Sb diffusion in bulk Ru by r²SCAN (remark: this method missed its lab check) => migration barrier of the pair of substitutional Sb and a vacancy on Ru sites 2.58 eV